Calculated properties

Calculations on AuCu3-type YSn<sub>3</sub> (Pm-3m, no. 221) with GGA-PBEsol yield a min. optical phonon freq. at Γ (imag. as negative) of 76.71 cm-1. With HISS, we obtain for Sr<sub>2</sub>WTiO<sub>6</sub> (C2/m, no. 12) (uniaxial strain ε = -2.4% along [100]) a theoretical band gap of 0.0 eV. Calculations on Mg<sub>2</sub>Pb<sub>5</sub>S<sub>5</sub>Se<sub>2</sub> (Cm, no. 8) (uniaxial strain ε = -1% along [010]) with GW (G₀W₀@PBEsol) yield a theoretical direct band gap of 1.091 eV. With HSE12+SOC, we obtain for Ni<sub>2</sub>PdCuIn<sub>8</sub> (P422, no. 89) a theoretical band gap of 0.0 eV. Calculations on B2 TiPd with r²SCAN yield a density of states within about 0.2 eV of the Fermi energy of 1.471 states/eV per atom and an average band velocity magnitude at E<sub>F</sub> of 3.662 10⁵ m/s. Calculations on Mg3Al2SiO8 (Cm) (+0.5% biaxial strain in the (010) plane) with GGA-PBEsol yield a harmonic mean of the directional hole effective masses of 3.693 m_0, a strain energy of 0.335 meV atom⁻¹ and an average in-plane normal stress (+ tensile, − compressive) of 1.349 GPa. Calculations on MnAl<sub>4</sub> (I4/m, no. 87) with HSE (remark: doubtful) yield a cell volume per atom of 16 A^3/atom. With MACE-MPA-0 (machine-learned potential), we obtain for ScTlS<sub>2</sub> (R-3m, no. 166) (remark: without LO-TO splitting) a highest-frequency Γ mode without LO–TO splitting of 292 cm-1. Calculations on D022 niobium trialuminide (under biaxial strain of +1% in the (110) plane) with GGA-PBEsol yield a theoretical band gap of 0.0 eV. Experimentally, unstrained NbAl3 (phase not stated) has a band gap of 0 eV (metallic, no gap). With PBEsol+SOC, we obtain for MoCo<sub>7</sub> (P-6m2, no. 187) a net magnetization of 0.8 μB per atom. With rev-vdW-DF2, we obtain for InSc2AlO5 (P3m1) a reflectance at 589 nm of 9.919 %, a refractive index at 589 nm of 1.511, a k (589 nm) of 0.636, a refractive index at 193 nm of 2.058 and a k (193 nm) of 1.450. Calculations on Ca3LaSe4 (Cmmm) with GGA-PBEsol yield a cell volume per atom of 26 A^3/atom.